First-principles data

ordered Hf0.5Zr0.5O2 (Pc, monoclinic), N–Y complex (N_O–Y_Zr), polar orthorhombic phase, Hf and Zr in alternate (001) planes, charge +3, spin 1/2, on the O site with 1 Hf and 2 Zr at a mean 2.11 Å, about C1 symmetry, nucleus: Zr with 7 O at 2.07 to 2.36 Å, 3.2 Å from the atom with the most spin by hybrid DFT (HSE06) (remark: the isotropic part lacks core polarization) => axial hyperfine parameter b of ⁹¹Zr (defined by A∥ = a + 2b) -2.93 MHz
amorphous InGaZnO4 with 6.9 OH per nm², reaction O-H* + O-SiHCl2* → (O)2SiHCl* + HCl (later ligand exchange; following O-H* + SiHCl3 → O-SiHCl2* + HCl; the grafted Si is bonded to one O of the surface), 1.16 nm² cell by transition-state theory on rev-vdW-DF2//r2SCAN+rVV10 (remark: r2SCAN+rVV10 missed its lab check on barriers; may be largely strain; one patch of a glass that a learned potential made) => log10 of the rate coefficient for crossing the barrier, in s⁻¹, at 100 °C 3.1, log10 of the rate coefficient for crossing the barrier, in s⁻¹, at 200 °C 4.9, log10 of the rate coefficient for crossing the barrier, in s⁻¹, at 300 °C 6.1, log10 of the rate coefficient for crossing the barrier, in s⁻¹, at 400 °C 6.9